Compound & Space group & Method & Result \\
\hline
C$_{9}$H$_{10}$N$_{2}$ & #4 & r²SCAN+rVV10 & mean Bader charge (C) 0.14 e; mean Bader charge (H) 0.15 e; mean Bader charge (N) -1.34 e \\
Pd$_{2}$ScO$_{4}$ & #88 & r²SCAN & mean Bader charge (Pd) 1.02 e; mean Bader charge (Sc) 2.15 e; mean Bader charge (O) -1.05 e \\
Ru2HoSi2 & I4/mmm & r²SCAN & mean Bader charge (Ho) 1.72 e; mean Bader charge (Ru) -1.15 e; mean Bader charge (Si) 0.29 e \\
Pd$_{8}$Al$_{2}$Se & #123 & r²SCAN & mean Bader charge (Pd) -0.41 e; mean Bader charge (Al) 1.75 e; mean Bader charge (Se) -0.19 e \\
VCrMn & #99 & r²SCAN & mean Bader charge (V) 0.56 e; mean Bader charge (Cr) -0.05 e; mean Bader charge (Mn) -0.50 e \\
CaLa$_{2}$Mg & #71 & r²SCAN & mean Bader charge (Ca) 1.20 e; mean Bader charge (La) -0.14 e; mean Bader charge (Mg) -0.91 e \\
La$_{5}$Ti$_{5}$O$_{17}$ & #58 & r²SCAN+U & mean Bader charge (La) 2.18 e; mean Bader charge (Ti) 2.30 e; mean Bader charge (O) -1.32 e \\
K$_{2}$LaCdF$_{8}$ & #47 & r²SCAN & mean Bader charge (K) 0.90 e; mean Bader charge (La) 2.38 e; mean Bader charge (Cd) 1.54 e; mean Bader charge (F) -0.71 e \\